Q: What does r²SCAN+rVV10 give for the reaction Si-O + HF → Si-F + H-O of one molecule with one Si-O bond in p-OSG (SiCOH) with 2 CH3 per 3 Si (cell composition Si27C18O45H54) (unreacted molecule next to one representative bond, d(Si–O) = 1.62 Å, ∠Si–O–Si = 139°, attacked Si bound to 3 O + 1 C, leaving O to 2 Si) (remark: the glass is a bond-switching model)?
A: The net Bader charge of the silicon atom under attack is 3.15 e, the Bader charge on the leaving O atom is -1.64 e, the Bader charge of the fluorine from the molecule is -0.80 e and the QTAIM charge of the transferred H atom is 0.76 e.

Task: estimate the r²SCAN+rVV10 result for the reaction Si-H + NH3 → Si-NH2 + H2 of one molecule with one Si-H bond in amorphous Si36N22C28H54 (SiCN:H, [H] = 39 at.%) (at one 1.49 Å bond picked as typical, with the attacked Si bonded to 2 H and 2 C, and the leaving H to 1 Si, before the molecule comes) (remark: the glass is a bond-switching model).
Answer: net Bader charge of the silicon atom under attack 2.70 e and Bader charge on the leaving H atom -0.67 e

Q: What does r²SCAN+rVV10 give for the reaction Si-H + NH3 → Si-NH2 + H2 of one molecule with one Si-H bond in amorphous Si40C44H60 (SiC:H, [H] = 42 at.%) (at one 1.49 Å bond picked for a low transition state, with the attacked Si bonded to 1 H and 3 C, and the leaving H to 1 Si, at the transition state) (remark: the glass is a bond-switching model; the highest of 2 saddles)?
A: The net Bader charge of the silicon atom under attack is 2.79 e, the Bader charge on the leaving H atom is -0.67 e, the Bader charge of the nitrogen from the molecule is -1.41 e and the QTAIM charge of the transferred H atom is 0.49 e.